r2SCAN+SOC predicts that the (110) surface plane of Sc<sub>2</sub>SbTe (P4/mmm) (thickness t = 5.8 Å) has a theoretical energy gap of 0.00 eV.